Simulation summary

tetragonal barium metatitanate in P4mm, no. 99, -2% uniaxial deformation along [100]; DFT-HSE06; calculated smallest valence-to-conduction band gap at the same k-point: 3.855 eV; vs experiment: unstrained BaTiO3 (P4mm): smallest direct gap 3.05 eV (298 K, optical absorption)
TiZrCa<sub>2</sub>O<sub>6</sub> in P4/mmm, no. 123; SevenNet-l3i5 (machine-learned potential) (remark: without LO-TO splitting); highest-frequency Γ mode without LO–TO splitting: 832 cm⁻¹
Li<sub>4</sub>C<sub>2</sub>PN<sub>3</sub> in Amm2, no. 38, -1.2% uniaxial deformation along [001]; DFT-PBEsol; lattice constant a: 5.720 angstrom; b: 5.663 angstrom; cell parameter along the c axis: 8.860 angstrom; density: 1.444 g/cm³; average nearest-neighbor distance: 1.605 angstrom; d<sub>min</sub>(C–first shell): 1.218 angstrom
SnCSe<sub>4</sub> in C2/m, no. 12; DFT-r2SCAN (remark: doubtful: it includes the strain energy of another functional's geometry); formation energy per atom: 0.4 eV per atom
Ga<sub>3</sub>TeS<sub>2</sub>, two-dimensional (2D) nanosheet, uniaxial strain ε<sub>yy</sub> = +0.75%, y in-plane and ⊥ shortest lattice vector; HSE06@PBE; calculated smallest valence-to-conduction band gap at the same k-point: 2.325 eV
Y3Sc3InN7 in R3m, +3% uniaxial strain along [0001], other dimensions held; PET-OMat-S (machine-learned potential); strain energy per atom: 12.00 meV/atom; uniaxial stress (+ tensile, − compressive): 9.763 GPa
MgScLuGe₂ in Cmmm, on the lattice of MgCeLuGe2; DFT-PBE; density of states N(E) averaged over approximately E<sub>F</sub> ± 0.2 eV: 0.314 states/eV per atom
PdIrGeSi in Pm, no. 6; rev-vdW-DF2; density of states N(E) averaged over approximately E<sub>F</sub> ± 0.2 eV: 0.191 states/eV per atom